First-principles data

hybrid DFT (HSE06) run on MgB2O4 (magnesium metaborate) in C2/c, no. 15 finished: theoretical bandgap = 8.8 eV
hybrid DFT (HSE06) run on Cs4VS5 in C2/m, no. 12 finished: theoretical bandgap = 2.2 eV
the learned potential PET-MAD, at its own relaxed structure and not DFT's run on RhNbF8 in C2/c, no. 15 finished: equilibrium volume predicted by a machine-learned interatomic potential = 11.50 Å3/atom, MLFF-predicted E_form after MLFF relaxation = -2.639 eV atom⁻¹, energy relative to competing phases from a machine-learning potential at its own optimized geometries = 85 meV atom⁻¹
r²SCAN+rVV10 run on Ga2SnO3 in P2/m finished: D_calc = 6.35 g/cc, formation energy ΔE_cp relative to the most competing phases = 49 meV atom⁻¹, crystal binding energy relative to isolated atoms = 4.75 eV atom⁻¹, density of states at the Fermi energy = 0.10 per eV per atom